HSE06 predicts that Cs11KMg2Ge16 (P21) has a computed smallest direct band-gap energy Eg,dir of 2.14 eV and a computed E_gap with SO coupling of 2.05 eV. HSE06 gives Sn10RhGe4SbO32 (No. 1) a computed smallest direct band-gap energy Eg,dir of 1.99 eV, a computed E_gap with SO coupling of 1.95 eV, a density of 6.85 g/cc and a decomposition energy ΔEd (compound minus competing phases) of 31 meV/atom. r2SCAN gives Ti6O7 (No. 225) a ΔEf of -2.90 eV per atom. HSE06 gives magnesium titanium trioxide (No. 14) a computed smallest direct band-gap energy Eg,dir of 4.54 eV. As measured, MgTiO3 (geikielite, R-3) has a band gap of 3.7 eV. r2SCAN predicts that TiYO2N (No. 19) has an incompressibility of 197 GPa. r2SCAN gives OsHf15O32 (No. 1) a ΔEf of -3.59 eV per atom. r2SCAN+rVV10 predicts that NaLi2SF (P3m1) has an atomic volume of 14.5 A^3/atom. r2SCAN+rVV10 gives AlLiCs2Te2Br2 (No. 13) a density of 3.99 g/cc, a decomposition energy ΔEd (compound minus competing phases) of 14 meV/atom and an energy of cohesion of 3.29 eV per atom. DD-RSH-CAM, as a correction to r2SCAN predicts that a (0 0 1)-oriented surface of Th5LaK2O11N (No. 11) has a DD-RSH-CAM ionization potential of 1.95 eV and an electron affinity χ calculated with DD-RSH-CAM of -3.02 eV. r2SCAN predicts that a (30-31)-oriented surface of CuPt4K (No. 187) has a surface energy σ of 1.32 J m-2. r2SCAN gives TiZn2GeN4 (No. 82) a density of 5.46 g/cc, a decomposition energy ΔEd (compound minus competing phases) of 26 meV/atom and an energy of cohesion of 4.49 eV per atom. r2SCANh predicts that NbRhCa2O6 (No. 14) has a computed smallest direct band-gap energy Eg,dir of 2.34 eV, a computed E_gap with SO coupling of 2.28 eV, a density of 5.32 g/cc and a decomposition energy ΔEd (compound minus competing phases) of -3 meV/atom. r2SCAN gives the (110) surface of CdZn2F6 (P42/mnm) a surface energy σ of 0.56 J m-2. r2SCAN gives a (3 1 0)-oriented surface of CsCl-type strontium monoxide (remark: perhaps lowered by a distortion) a surface energy σ of 0.69 J m-2. the study of adsorption in HSE06 (starting from r2SCAN+rVV10's structures) predicts that a (11-20)-oriented surface of NiMg7Ca2Te9 (No. 160) has a DFT-HSE06 adsorption energy of atomic hydrogen of -0.82 eV. r2SCAN gives a (1 0 0)-oriented surface of cubic nickel diphosphide (spin polarisation off) a WF of 4.97 eV. r2SCAN gives a (0 0 1)-oriented surface of Pd5Ni4Ti2Lu (No. 123) (spin polarisation off) a surface energy σ of 1.95 J m-2. RPBE gives a (0 0 1)-oriented surface of InAu3AgPd5 (No. 12) a RPBE adsorption energy of O of 1.63 eV, a DFT-RPBE OH adsorption energy of 0.97 eV and a relative adsorption energy Ead(O) − Ead(OH) at the RPBE level of 0.66 eV. r2SCAN gives Ta6Au7C4 (R-3m) a density of 16.58 g/cc, a decomposition energy ΔEd (compound minus competing phases) of 8 meV/atom, an energy of cohesion of 6.42 eV per atom and a total DOS at the Fermi energy of 0.41 per eV per atom. r2SCAN gives a neutral O vacancy in Mg4W3TeO16 (P2) a net magnetic moment of the vacancy supercell relative to the pristine supercell of 0.00 μB. HSE06, on the structure from r2SCAN, of the electrons alone, at long wavelengths predicts that Ba8Sr8Ca7GdMo8O47N (P1) has a refractive index n of 2.041 and a birefringence Δn of 0.012. r2SCAN+rVV10 predicts that a (0 0 1)-oriented surface of WTi2Cr3O16 (No. 11) has a depth of the valence band maximum below the vacuum level in semilocal DFT of 8.87 eV and an electron affinity (semilocal DFT) of 6.95 eV. r2SCAN predicts that ThSc14N15 (No. 87) has a ΔEf of -2.11 eV per atom. r2SCAN gives lithium bismuthate (No. 148) a modulus of elasticity in shear of 21 GPa and a Young modulus of 56 GPa.